DFT results

## tetragonal MoRh2Ti3 in P4/mmm, no. 123
r²SCAN results
ρλ along the c-axis: 19.94 10⁻¹⁶ Ω m²

## BaSrPdZn in R3m, on the lattice of BaSrPdAl
GGA-PBEsol results
ρλ along the c-axis: 33.15 10⁻¹⁶ Ω m²

## hexagonal Al3Cd2Sr in P6/mmm, no. 191
r²SCAN results
ρλ along the c-axis: 11.61 10⁻¹⁶ Ω m²

## trigonal CSi5 in P3m1, no. 156
GGA-PBEsol results
ρλ along the c-axis: 92.08 10⁻¹⁶ Ω m²